Calculated properties

compound, method, result
P6₃mc CuI(11-20)/Fm-3m SrSe(100), r2SCAN+rVV10 with HSE06 band edges, valence band lineup (CuI measured from SrSe) 0.626 eV; conduction band lineup (CuI measured from SrSe) 0.280 eV
F-43m AlAs(110)/Pm-3m SrTiO₃(110), r2SCAN+rVV10 with HSE06 band edges, valence band lineup (AlAs measured from SrTiO₃) 3.17 eV; conduction band lineup (AlAs measured from SrTiO₃) 1.81 eV
Pnnm FeP2(101) on Fm-3m NaCl(100), r2SCAN+rVV10 with HSE06 band edges, valence band lineup (FeP₂ measured from NaCl) 2.37 eV; conduction band lineup (FeP₂ measured from NaCl) -2.70 eV
I-42d AgInSe2(110) on Fm-3m Mg2Sn(110), r2SCAN+rVV10 with HSE06 band edges, valence band lineup (AgInSe₂ measured from Mg₂Sn) -1.11 eV; conduction band lineup (AgInSe₂ measured from Mg₂Sn) -0.269 eV
Pmc2₁ AlGaN₂(010) [wurtzite (10-10)]/Pnma LaYO₃(110), r2SCAN+rVV10 with HSE06 band edges, valence band lineup (AlGaN₂ measured from LaYO₃) 0.835 eV; conduction band lineup (AlGaN₂ measured from LaYO₃) -1.13 eV
Fm-3m ZrO2(111) on P63/mmc GaS(0001), r2SCAN+rVV10 with HSE06 band edges, valence band lineup (ZrO₂ measured from GaS) -1.14 eV; conduction band lineup (ZrO₂ measured from GaS) 1.58 eV
Fm-3m MgO(100)/I4/mmm Cs₂HgO₂(001), r2SCAN+rVV10 with HSE06 band edges, valence band lineup (MgO measured from Cs₂HgO₂) -0.424 eV; conduction band lineup (MgO measured from Cs₂HgO₂) 2.86 eV
Fm-3m PbS(110)/Pnma BaI₂(101), r2SCAN+rVV10 with HSE06 band edges, valence band lineup (PbS measured from BaI₂) 1.74 eV; conduction band lineup (PbS measured from BaI₂) -1.71 eV
Pm-3m SrTiO₃(110)/F-43m SiGe(110), r2SCAN+rVV10 with HSE06 band edges, valence band lineup (SrTiO₃ measured from SiGe) -3.26 eV; conduction band lineup (SrTiO₃ measured from SiGe) -0.930 eV
R3m InSe(0001)/Fm-3m Rb₂TeCl₆(111), r2SCAN+rVV10 with HSE06 band edges, valence band lineup (InSe measured from Rb₂TeCl₆) 1.00 eV; conduction band lineup (InSe measured from Rb₂TeCl₆) -0.948 eV
I4/mmm Li₂CN₂(101)/I4₁/amd CaCrO₄(101), r2SCAN+rVV10 with HSE06 band edges, valence band lineup (Li₂CN₂ measured from CaCrO₄) 2.56 eV; conduction band lineup (Li₂CN₂ measured from CaCrO₄) 3.92 eV
"P42/nmc ZrO2(001) on Ia-3 In2O3(100), fit 2", r2SCAN+rVV10 with HSE06 band edges, valence band lineup (ZrO₂ measured from In₂O₃) -0.972 eV; conduction band lineup (ZrO₂ measured from In₂O₃) 2.12 eV